Calculated properties

- monoclinic sodium iron oxide (NaFe2O3) in C2, No. 5: r²SCAN+U formation energy from the elements -1.65 eV per atom